DFT results

Crystal & Space group & Theory & Remark & Cs3In2I5–K3In2I5 mixing energy (C2/m endmembers as reference) [meV/atom] \\
\hline
Cs2KIn2I5 & C2/m & HSE & doubtful: it includes the strain energy of another functional's geometry & 1.835 \\